1. Ga3CoSi2O10 (space group P21212): HSE06 theoretical bandgap 3.99 eV